Calculated properties

Crystal  Case  Method  Remark  E_ads (negative for stable adsorption) [eV]
trimethyl(pyrrolidino)silane adsorbed on α-cristobalite SiO2(101) with 4.9 single silanols per nm²  0.61 intact molecules per nm²  RPBE-D3//r2SCAN+rVV10  the same calculation in r2SCAN+rVV10 missed its lab check  -1.04